The etch step *WCl4 + *Cl → WCl5(g) (the W is an adatom, and takes Cl from the terrace) on Cl-covered W(110) (0.9 Cl atoms per nm² on the terrace) (cell area 1.13 nm²) was studied in rev-vdW-DF2//r2SCAN+rVV10 (remark: not checked against measurements; the open-shell product is less sure), where its reaction energy (to the separated products) equals 6.49 eV. Sb4 cluster adsorbed on clean TiN(100) (lowest-energy geometry found, no chemical reaction with the support) was studied in r2SCAN+rVV10 (remark: this method missed its lab check), where its binding energy per atom against isolated adatoms (positive if bound) equals 0.25 eV, its energy to detach one atom as an isolated adatom equals 0.58 eV, its binding energy per atom against free atoms (positive if bound) equals 2.93 eV and its energy to split into adsorbed clusters of 2 and 2 atoms equals 1.57 eV. Within r2SCAN meta-GGA, a freestanding 1.71-nm-thick (0001)-oriented thin film of ruthenium (P6₃/mmc, No. 194) (8 atomic planes, ordered array of 7.9 H adatoms per nm² on the upper surface) is found to have a height of H above the film's highest atom of 1.03 Å and a shortest distance from adsorbed H to Ru of 1.87 Å. An O atom (bonded to 1 In and 2 Zn; to 2 In and 2 Zn without the defect; 2.80 Å from the defect) at an O vacancy holding one H (charge -1; as H on metal; the missing O was bonded to 1 In, 1 Ga and 1 Zn; nearest metals Zn at 1.8 Å, In at 1.8 Å, In at 2.8 Å, In at 2.9 Å and Ga at 3.1 Å) in amorphous In-Ga-Zn-O (In:Ga:Zn = 4:2:3) was studied in r2SCAN meta-GGA (remark: such values missed their lab check; a learned potential made the glass; metals trap two of the electrons, and in HSE06 such forms are almost never as stable as charge +1), where its quadrupole coupling C_Q of ¹⁷O equals -2.41 MHz and its field-gradient asymmetry η equals 0.79. Within r2SCAN+rVV10, monolayer puckered GeSe (free-standing) containing C_Se (remark: not checked against measurements) is found to have a formation energy when neutral (from graphite and solid Se) of 3.82 eV. Within r2SCAN+rVV10, the etch step *MoF + *F → MoF2(g) (the Mo is an adatom, and takes F from the terrace) on F-covered Mo(110) (3.6 F atoms per nm² on the terrace) (cell area 1.12 nm²) (remark: not checked against measurements; a higher saddle may lie on the way) is found to have an activation barrier of 0.79 eV and a reverse barrier (from the adsorbed products) of 0.54 eV. Within r2SCAN+rVV10, the band of the rock of CH3 bonded to Si (mixed with the antisymmetric Si-C stretch of CH3 bonded to Si; the 2nd highest in wavenumber of 3 such; 2 modes per cell) at the reacting site after the step SiMe3(NMe2) → SiMe3* + NMe2* on bare monoclinic HfO2(-111) (1.3 nm² cell) (remark: such values missed their lab check in r2SCAN+rVV10; the product may have lower forms) is found to have a harmonic wavenumber (intensity-weighted mean) of 753 cm-1 and a harmonic wavenumber with D in place of H of 615 cm-1. Within rev-vdW-DF2 on r2SCAN+rVV10 geometries, InSe monolayer, free-standing, with one top-side Se point vacancy and one Ta atom (remark: not checked against measurements; may not be converged; a lower state that displaces an atom of the sheet isn't counted) is found to have a barrier to pass through the sheet from its deepest site of 0.83 eV.